Calculations on Rb2ZnBr4 (rubidium tetrabromozincate) (I4/mmm) with DFT-LDA yield a lowest optical phonon at the zone centre (negative if imaginary) of 44.71 cm⁻¹. Calculations on Al3ScN4 (Pm) with r²SCAN yield a mean distance from Al to its 4 nearest neighbours of 1.912 Å. Calculations on AlGaIn3N5 (R3m) (biaxially strained by +1.5% in the (10-10) plane) with GGA-PBEsol yield a volume of 13.9 Å³ per atom. With DFT-LDA, we obtain for Pd3AgTa2 (Pm) (remark: doubtful: it includes the strain energy of another functional's geometry) an energy of mixing from TaPd2 and TaAg2 in the Cmcm structure of -22.35 meV/atom. Calculations on Zn2AgZr3 (P4/mmm) with HSE yield a formation energy of -0.17 eV per atom. Calculations on Cu3YAl2O6 (C2/m) with GGA-PBEsol (remark: doubtful: the cell and its end members may not have kept one structure) yield an energy of mixing from CuAlO2 and CuYO2 in the R-3m structure of 75.11 meV/atom. Calculations on Rh2ZnMg (P4/mmm) with MACE-MPA-0 (machine-learned potential) yield a shear modulus (Hill average) of 67.18 GPa, a Young's modulus (Hill average) of 171.1 GPa, an elastic constant C11 of 187.9 GPa, an elastic constant C12 of 95.62 GPa, an elastic constant C13 of 93.74 GPa and an elastic constant C33 of 192.2 GPa. With r2SCAN+D3(BJ)-ATM, we obtain for Mg3BeH4F4 (C2) a mean electronic relative permittivity of 1.779 and a long-wavelength refractive index (mean over directions) of 1.334. With HISS, we obtain for Cd2SiGeP2Bi2 (C2) a hole mass (harmonic mean over directions) of 0.084 m_e. Calculations on Ga2Al3ZnCa3 (P-62m) with GGA-PBEsol yield a formation energy of -0.39 eV per atom. With SevenNet-l3i5 (machine-learned potential), we obtain for AlSbO4 (aluminum antimonate) (Cmcm) a volume of 11.9 Å³ per atom. With DFT-LDA, we obtain for SnZr6Zn (P-6m2) a calculated band gap of 0.00 eV.